{"formula": "α-ZnC2O4·2H2O", "xc": "derived from HSE06, and from the study of self-trapping (r2SCAN+rVV10, with the carrier's self-interaction removed), with any spin-orbit correction", "calculated band gap, with any spin-orbit shift, less the depth of the self-trapped hole's level [eV]": 1.94}
{"formula": "wurtzite BeO", "sg": "P63mc", "xc": "an optimally tuned hybrid (PBE-based)", "calculated excess of the least direct gap over the band gap, by the optimally tuned hybrid [eV]": 0.00, "tuned share of exact exchange at short range [%]": 36.6, "spread of the Wannier function that it's tuned on [Å²]": 0.81}
{"formula": "CaY2NS2", "sg": "P-3m1", "xc": "r²SCAN", "net magnetic moment [μB per atom]": 0.00}
{"formula": "KSmS2", "sg": "R-3m", "xc": "r2SCAN+rVV10", "remark": "4f moments left out", "net magnetic moment [μB per atom]": 0.00}
{"formula": "BaSr2MgSi2O8", "sg": "P-3m1", "xc": "HSE", "complexity factor of the electrons in HSE06": 1, "electron mass in HSE06, in the lightest direction [mₑ]": 0.39, "electron mass in HSE06, in the heaviest direction [mₑ]": 0.49, "least vertical distance from the electrons' band to the next, near its edge, in HSE06 [eV]": 0.60, "assured complexity factor of the electrons in HSE06": 1, "assured density-of-states mass of the electrons in HSE06 [mₑ]": 0.41}
{"formula": "Y2Ir2O7", "sg": "Fd-3m", "case": "element: Ir", "xc": "PBEsol+U+V (U and V by linear response)", "largest moment of an atom by PBEsol+U+V [μB]": 0.51}
{"formula": "NiAs-type PtBi(11-20) slab", "xc": "r²SCAN", "remark": "on (11−20), O next to Bi, H to Pt", "barrier to splitting adsorbed H2O in r2SCAN [eV]": 1.11, "barrier to splitting gaseous H2O in r2SCAN [eV]": 0.84, "energy of H2O's fragments side by side in r2SCAN [eV]": 0.23, "transition-state energy for splitting H2O in r2SCAN [eV]": 0.84}
{"formula": "La2RhGe3", "sg": "P6/mmm", "xc": "r²SCAN", "net magnetic moment [μB per atom]": 0.00}